Calculated properties

## the gas-phase dissociative electron attachment e⁻ + CH2Ph → C7H6⁻ (SMILES [CH]c1ccccc1) + H, parent molecule: benzyl radical
CCSD(T)//ωB97X-D3(BJ) results
remark: not checked against measurements
thermochemical threshold at 0 K: 3.52 eV